Computed values

HSE06 hybrid DFT run on diamond cubic Si (Fd-3m, cubic), In-F pair (In_Si–F_i), in its lowest form at each charge (remark: it may have changed its form) finished: E_f(ε) − E_f(0) for charge state q = 0, biaxial strain ε = +2% in the (001) plane, most favorable orientation = -398 meV, change in defect formation energy at +1% strain under uniaxial stress along [110] for charge state 0, most favorable orientation = -132 meV
r2SCAN meta-GGA run on C54 TiSi2, Si-vacancy-assisted migration of Si-site B, path: the lowest for long-range travel along one line (remark: a rival form or path lies close; not checked against measurements) finished: volume of migration, defined as +∂Em/∂p = -0.3 Å³, rate of change of the diffusion barrier with equibiaxial tensile strain in the (001) plane = 5 meV/%, strain derivative of the migration barrier for uniaxial stress along [100] (tensile strain positive) = -8 meV/%
r2SCAN meta-GGA run on amorphous indium gallium zinc oxide with an atomic ratio of In:Ga:Zn = 1:3:2, O atom (bonded to 1 In and 2 Ga; 3.33 Å from the defect) at an O vacancy (charge 0; the missing O was bonded to 2 In, 1 Ga and 1 Zn; nearest metals In at 1.4 Å, Ga at 1.6 Å, In at 2.5 Å, Zn at 2.6 Å and Ga at 3.7 Å) (remark: not checked against measurements; a learned potential made the glass; with the core hole its sign may differ) finished: initial-state O 1s core-level binding energy shift relative to the O average in the defect-free film = -0.24 eV, initial-state O 1s core-level binding energy shift relative to the same atom in the defect-free structure = 0.09 eV
HSE06 on r²SCAN geometries run on a-In-Zn-O (cation ratio In:Zn = 1:3), O atom (bonded to 4 In at 2.16 to 2.32 Å), defect-free, quenched sample 1 (remark: such values missed their lab check; a learned potential made the glass) finished: ¹⁷O NMR quadrupolar coupling parameter C_Q = -2.37 MHz
RPBE on rescaled r²SCAN geometries run on Rh (Fm-3m, cubic), freestanding (111) thin film (t = 0.66 nm), 3 atomic layers, with 8 O atoms/nm² adsorbed in an ordered layer on the top face, 300 K, current along [1-21] (remark: not checked against measurements; functionals differ widely on its moments) finished: ballistic conductance per unit width at E − EF = -0.2 eV = 13.3 G₀/nm, ballistic conductance per unit width at E − EF = -0.1 eV = 13.2 G₀/nm, ballistic conductance per unit width at E − EF = +0.1 eV = 12.5 G₀/nm, ballistic conductance per unit width at E − EF = +0.2 eV = 12.5 G₀/nm
LAK on r²SCAN geometries run on W-doped InGaZnO4 (R3m, 11.1% of Zn sites substituted, 1.4×10²¹ cm⁻³), crystal with Ga and Zn in separate layers, periodic array of neutral dopants, at the undoped r2SCAN lattice, site symmetry m, no spin-orbit coupling (remark: not checked against measurements) finished: Fermi level relative to the conduction band minimum in the rigid-band model of the undoped host with the same number of electrons = 1.848 eV, D(EF) for rigid bands of the pure host at matched electron density = 3.1e+21 per eV per cm³
r²SCAN+rVV10 run on magnesium- and hafnium-codoped wurtzite AlN, with 8.33% and 8.33% of cation sites occupied, respectively, (0001) film at +2% biaxial strain, one quasi-random Al40Mg4Hf4N48 cell (remark: not checked against measurements) finished: longitudinal wave velocity along the c axis at constant electric displacement = 8.75 km/s
HSE06 (relaxed in HSE06) run on amorphous indium gallium zinc oxide (In:Ga:Zn = 2:1:1 in atomic ratio) with interstitial fluorine, at a site where it rests at charge -1 as a fluoride ion, with F bonded to Zn at 1.96 Å, Zn at 2.03 Å, Fermi level at the conduction band minimum, against ½F2 (remark: a learned potential made the glass; not checked against measurements; one site in one model) finished: ΔEf (charge -1) = -3.02 eV
transition-state theory on rev-vdW-DF2//r²SCAN+rVV10 (no better than guessing on published processes) run on bare Cu(111) versus methylated amorphous SiO2 (a model of SiOCH), with 2.8 Si-CH3 and 1.4 OH per nm², initial uptake of tricarbonyl(2,3-dimethylbutadiene)ruthenium after the inhibitor butanethiol (100 Pa; a layer with a one-molecule gap in each cell wherever it stays), precursor at 10 Pa (remark: this method missed its lab check on sticking probabilities; first steps on ideal surfaces, not a film's selectivity; one patch of a glass that a learned potential made; the limits are for a further step that takes 1 s or no time; the slab may have a lower form; this approach missed its lab check on selectivity; uptake on Cu(111) is rough; uptake on SiOCH may be too low) finished: lower limit of log_10[R_uptake(Cu(111))/R_uptake(SiOCH)] at 250 °C = -19.9, upper bound on log10 of the uptake-rate ratio, Cu(111) to SiOCH, at 250 °C = -17.4
r2SCAN meta-GGA run on amorphous indium gallium zinc oxide with an atomic ratio of In:Ga:Zn = 3:1:2, O atom (bonded to 1 Ga and 3 Zn; 2.96 Å from the defect) at interstitial H (charge -1; as H on metal; nearest metals Ga at 1.6 Å, In at 2.2 Å, Zn at 3.2 Å, Zn at 3.3 Å and Zn at 3.3 Å) (remark: such values missed their lab check; a learned potential made the glass; usually not the lowest form at this charge; the sign means little, as η is near 1) finished: ¹⁷O NMR quadrupolar coupling parameter C_Q = -3.76 MHz, asymmetry ηQ of the quadrupole coupling tensor = 0.94
PBE0-D3(BJ) run on gas-phase reaction GeBr4 + H2S → GeBr3(SH) + HBr (remark: not checked against measurements; the barrier from the reactants' complex may be much higher) finished: HTS − ΣH(separated reactants) at 298 K, one step = 109.1 kJ mol⁻¹, single-step activation entropy from isolated reactants at T = 298 K, p = 1 bar = -137 J/(mol K)
r²SCAN with HSE06 band edges run on Dy2O3 (Ia-3), Sn on Dy's site, on the 8a site with 6 O neighbours at a mean 2.28 Å (remark: this method missed its lab check on levels) finished: zero-phonon transition energy for hole capture by the q = -1 defect = 3.58 eV, structural relaxation energy after a defect of charge -1 captures a hole = 1.21 eV, average phonon energy for hole capture in charge state -1 = 47 meV, lower bound on the electron–phonon coupling strength (Huang–Rhys S) for hole capture at defect charge -1 = 25.6, classical hole capture barrier (q = -1) = 1.15 eV, free-to-bound emission linewidth at 300 K (hole capture in charge state -1) = 0.66 eV
r²SCAN+rVV10 run on hydroxylated (-111) facet of monoclinic ZrO2 holding 2.3 H2O molecules per nm² alongside 2.3 terminal and 2.3 bridging OH groups per nm², band of the O-H stretch of hydrogen-bonded OH2 bonded to Zr (3 modes per cell), 1.3 nm² cell (remark: such values missed their lab check in r2SCAN+rVV10; rough for a hydrogen-bonded group) finished: Morse-estimated fundamental ν01 = 2578 1/cm
ωB97M-V//ωB97X-D3(BJ) run on gas-phase electron–IrCl4 collision process yielding the IrCl3⁺ fragment ion, a neutral Cl atom and 2 free electrons (remark: not checked against measurements; a ground state's spin is unsure) finished: thermochemical threshold Eth(0 K) = 11.67 eV
r²SCAN+rVV10 run on AlMe3 adsorbed on α-cristobalite SiO2(101) with 4.9 NH2 per nm², coverage 0.61 per nm², intact (remark: the surface is metastable, as it has a lower form) finished: E_def,surf = 0.32 eV, adsorbate deformation energy = 0.33 eV, interaction energy between the distorted adsorbate and distorted surface = -2.18 eV, nonlocal vdW term of the adsorption energy = -0.28 eV
PBEsol on rescaled r²SCAN geometries run on RuAl (Pm-3m), interstitial F, under 1 bar of F2, if no compound forms (remark: not checked against measurements) finished: log10 of the equilibrium concentration of dissolved F in atoms per host atom at 100 °C = -20.2, log10 of the equilibrium concentration of dissolved F in atoms per host atom at 400 °C = -12.8, log10 of the equilibrium concentration of dissolved F in atoms per host atom at 800 °C = -9.2